| crystal | space group | case | theory | result |
|---|---|---|---|---|
| CaTl2I4 | No. 12 | -3.6% [010] uniaxial strain | GW (G0W0 from r²SCAN) | theoretical Eg 3.93 eV |
| ordered In0.5Al0.25Ga0.25P0.5Sb0.5 | No. 6 | - | rev-vdW-DF2 | enthalpy of formation -0.16 eV/atom |